{"compound": "RhH(PF3)4* → Rh(PF3)4* + H* on Rh(111) precovered with 5.7 NH/nm²", "system": "A = 1.57 nm²", "method": "r²SCAN+rVV10//rev-vdW-DF2", "remark": "the same calculation in rev-vdW-DF2 missed its lab check on clean surfaces' barriers; any barrier to entering the layer is left out; the slab's lower magnetic state isn't used", "ETS relative to the gas-phase reactant [eV]": -1.96}
{"compound": "reaction Ru(MeCp)2* → Ru(cyclo[C(CH2)CHCHCHCH])(MeCp)* + H* on Ru(0001) precovered with 7.5 CO per nm²", "system": "A = 1.59 nm²", "method": "rev-vdW-DF2", "remark": "this method missed its lab check on clean surfaces' barriers; any barrier to entering the layer is left out", "ETS relative to the gas-phase reactant [eV]": -1.40}
{"compound": "decomposition of surface-bound SiHF3 to surface-bound SiHF2 and fluorine adatom on Ir(100)", "method": "r²SCAN+rVV10//rev-vdW-DF2", "remark": "the same calculation in rev-vdW-DF2 missed its lab check; the path may rise further; it probably has a faster way to split; only an estimate, as no saddle converged; a reactant or product has no intact minimum; further bonds break past the saddle", "ETS relative to the gas-phase reactant [eV]": -0.12}
{"compound": "elementary step CH3CH2I(ad) → C2H5(ad) + I(ad) on acac-modified Mo(110) (ligand density 2.3 nm⁻²)", "system": "1.75 nm² cell, acac: acetylacetonate", "method": "r²SCAN+rVV10//rev-vdW-DF2", "remark": "the same calculation in rev-vdW-DF2 missed its lab check on clean surfaces' barriers; the layer has a lower arrangement that the search missed; any barrier to entering the layer is left out", "ETS relative to the gas-phase reactant [eV]": -0.43}
{"compound": "SiH3N(CH3)2* → SiH2N(CH3)2* + H* step on Co/Si-terminated CoSi(100) carrying 2.6 preadsorbed acetylacetonate (acac) ligands per nm²", "system": "1.56 nm² cell, acac: acetylacetonate", "method": "r²SCAN+rVV10//rev-vdW-DF2", "remark": "the same calculation in rev-vdW-DF2 missed its lab check on clean surfaces' barriers; the energy of spin polarization is rev-vdW-DF2's; any barrier to entering the layer is left out; the slab's lower magnetic state isn't used; the top lies below the separated reactants or products", "ETS relative to the gas-phase reactant [eV]": -0.47}
{"compound": "the reaction [CH3][N]1[SiH]2[N]([CH3])[C]12[CH3]* → cyclo[C(CH3)(NCH3)N(CH3)SiH]* on Ni/Si-terminated NiSi(010) (axes b < a < c)", "method": "r²SCAN+rVV10//rev-vdW-DF2", "remark": "the same calculation in rev-vdW-DF2 missed its lab check; it probably has a faster way to split; further bonds break past the saddle", "ETS relative to the gas-phase reactant [eV]": -3.35}